First-principles data

CaMg3C6 [Pm] by HSE06 -> B0 85 GPa
Pd6Ag5Bi [No. 65] by PET-OMat-S (machine-learned potential) -> B0 116 GPa
V2RuSi2 [No. 127] by PET-OMat-S (machine-learned potential) -> B0 184 GPa
Ti3V5Cr16 [No. 215] by MACE-MPA-0 (machine-learned potential) -> B0 186 GPa
RhNiAl2 [No. 123] by SevenNet-0 (machine-learned potential) -> B0 165 GPa
PtPd6Ag2 [No. 12] by EAM (force field) -> B0 164 GPa
Ti4V2C3N3 [P3m1] by HSE06 -> B0 311 GPa
YAlO2S [No. 99] by PBEsol -> B0 125 GPa
V2WB6 [No. 191] by MACE-MPA-0 (machine-learned potential) -> B0 318 GPa
K2SiP2 [No. 72] by PBEsol -> B0 27 GPa
Sr3Al2MoO9 [No. 164] by PBEsol -> B0 171 GPa
Ta4Mo3 [No. 12] by EAM (force field) -> B0 216 GPa
Au2In [No. 140] by PBEsol -> B0 106 GPa
Ta3Zr3GaBi2 [P-62m] by MACE-MPA-0 (machine-learned potential) -> B0 114 GPa
NbMoGe4 [No. 12] by PET-MAD-S 1.6 (machine-learned potential) -> B0 143 GPa
Mg4IrPdIn2 [No. 187] by PBEsol -> B0 85 GPa
FeCo4Al3 [P4/mmm] by PBEsol -> B0 198 GPa
SrCuGe3 [No. 42] by MACE-MPA-0 (machine-learned potential) -> B0 54 GPa
AgZn2BO4 [No. 121] by PBEsol -> B0 163 GPa
TaRh2Al [P4/mmm] by PET-OMAD-S (machine-learned potential) -> B0 214 GPa
NbV6Mo2 [C2/m] by PBEsol -> B0 209 GPa
PdAuCuSn2 [No. 156] by PBEsol -> B0 113 GPa
MgNb3O8 [Cm] by PBEsol -> B0 151 GPa
Gd2Pd6In [No. 164] by PBEsol -> B0 120 GPa